Calculated properties

Within G0W0@ωB97X-D3(BJ)//ωB97X-D3(BJ), gaseous GeEtCl2 (name: dichloro(ethyl)germanium) (remark: not checked against measurements) is found to have a negative of the energy of occupied level 7 relative to vacuum, counted from the highest, degenerate levels grouped of 12.8 eV, a negative of the energy of occupied level 8 relative to vacuum, counted from the highest, degenerate levels grouped of 13.1 eV, a negative of the energy of occupied level 9 relative to vacuum, counted from the highest, degenerate levels grouped of 13.2 eV, a negative of the energy of occupied level 10 relative to vacuum, counted from the highest, degenerate levels grouped of 13.6 eV, a negative of the energy of occupied level 11 relative to vacuum, counted from the highest, degenerate levels grouped of 13.9 eV and a negative of the energy of occupied level 12 relative to vacuum, counted from the highest, degenerate levels grouped of 15.1 eV.

Within G0W0@ωB97X-D3(BJ)//ωB97X-D3(BJ), gaseous RuCpH (name: (cyclopentadienyl)hydridoruthenium) (remark: not checked against measurements) is found to have a negative of the energy of occupied level 7 relative to vacuum, counted from the highest, degenerate levels grouped of 13.3 eV, a negative of the energy of occupied level 8 relative to vacuum, counted from the highest, degenerate levels grouped of 13.5 eV, a negative of the energy of occupied level 9 relative to vacuum, counted from the highest, degenerate levels grouped of 14.4 eV, a negative of the energy of occupied level 10 relative to vacuum, counted from the highest, degenerate levels grouped of 18.0 eV, a negative of the energy of occupied level 11 relative to vacuum, counted from the highest, degenerate levels grouped of 18.4 eV and a negative of the energy of occupied level 12 relative to vacuum, counted from the highest, degenerate levels grouped of 23.0 eV.

Within G0W0@ωB97X-D3(BJ)//ωB97X-D3(BJ), gaseous W(CO)3 (name: tricarbonyltungsten) (remark: not checked against measurements) is found to have a negative of the energy of occupied level 7 relative to vacuum, counted from the highest, degenerate levels grouped of 17.8 eV, a negative of the energy of occupied level 8 relative to vacuum, counted from the highest, degenerate levels grouped of 18.4 eV and a negative of the energy of occupied level 9 relative to vacuum, counted from the highest, degenerate levels grouped of 33.3 eV.

gaseous MoBr5 (name: molybdenum pentabromide) was studied in G0W0@ωB97X-D3(BJ)//ωB97X-D3(BJ) (remark: not checked against measurements), where its negative of the energy of occupied level 7 relative to vacuum, counted from the highest, degenerate levels grouped equals 11.8 eV, its negative of the energy of occupied level 8 relative to vacuum, counted from the highest, degenerate levels grouped equals 12.2 eV, its negative of the energy of occupied level 9 relative to vacuum, counted from the highest, degenerate levels grouped equals 12.7 eV, its negative of the energy of occupied level 10 relative to vacuum, counted from the highest, degenerate levels grouped equals 13.1 eV, its negative of the energy of occupied level 11 relative to vacuum, counted from the highest, degenerate levels grouped equals 13.1 eV and its negative of the energy of occupied level 12 relative to vacuum, counted from the highest, degenerate levels grouped equals 13.3 eV.

Within G0W0@ωB97X-D3(BJ)//ωB97X-D3(BJ), gaseous Hf(MeCp)Me(OMe) (name: methoxo(methyl)(methylcyclopentadienyl)hafnium) (remark: not checked against measurements) is found to have a negative of the energy of occupied level 7 relative to vacuum, counted from the highest, degenerate levels grouped of 12.9 eV, a negative of the energy of occupied level 8 relative to vacuum, counted from the highest, degenerate levels grouped of 12.9 eV, a negative of the energy of occupied level 9 relative to vacuum, counted from the highest, degenerate levels grouped of 13.1 eV, a negative of the energy of occupied level 10 relative to vacuum, counted from the highest, degenerate levels grouped of 13.6 eV, a negative of the energy of occupied level 11 relative to vacuum, counted from the highest, degenerate levels grouped of 14.6 eV and a negative of the energy of occupied level 12 relative to vacuum, counted from the highest, degenerate levels grouped of 15.3 eV.

Within G0W0@ωB97X-D3(BJ)//ωB97X-D3(BJ), gaseous Hf(OMe)4(CO) (name: carbonyltetramethoxohafnium) (remark: not checked against measurements) is found to have a negative of the energy of occupied level 7 relative to vacuum, counted from the highest, degenerate levels grouped of 15.2 eV, a negative of the energy of occupied level 8 relative to vacuum, counted from the highest, degenerate levels grouped of 15.2 eV, a negative of the energy of occupied level 9 relative to vacuum, counted from the highest, degenerate levels grouped of 15.5 eV, a negative of the energy of occupied level 10 relative to vacuum, counted from the highest, degenerate levels grouped of 17.1 eV, a negative of the energy of occupied level 11 relative to vacuum, counted from the highest, degenerate levels grouped of 19.9 eV and a negative of the energy of occupied level 12 relative to vacuum, counted from the highest, degenerate levels grouped of 21.7 eV.

Within G0W0@ωB97X-D3(BJ)//ωB97X-D3(BJ), gaseous SiHFI2 (name: fluorodiiodosilane) is found to have a negative of the energy of occupied level 7 relative to vacuum, counted from the highest, degenerate levels grouped of 16.4 eV, a negative of the energy of occupied level 8 relative to vacuum, counted from the highest, degenerate levels grouped of 16.6 eV and a negative of the energy of occupied level 9 relative to vacuum, counted from the highest, degenerate levels grouped of 18.9 eV.

gaseous Ni(CO)2(N2) (name: dicarbonyl(dinitrogen)nickel) was studied in G0W0@ωB97X-D3(BJ)//ωB97X-D3(BJ) (remark: not checked against measurements), where its negative of the energy of occupied level 7 relative to vacuum, counted from the highest, degenerate levels grouped equals 15.7 eV, its negative of the energy of occupied level 8 relative to vacuum, counted from the highest, degenerate levels grouped equals 15.9 eV, its negative of the energy of occupied level 9 relative to vacuum, counted from the highest, degenerate levels grouped equals 16.4 eV, its negative of the energy of occupied level 10 relative to vacuum, counted from the highest, degenerate levels grouped equals 16.9 eV, its negative of the energy of occupied level 11 relative to vacuum, counted from the highest, degenerate levels grouped equals 19.0 eV and its negative of the energy of occupied level 12 relative to vacuum, counted from the highest, degenerate levels grouped equals 20.0 eV.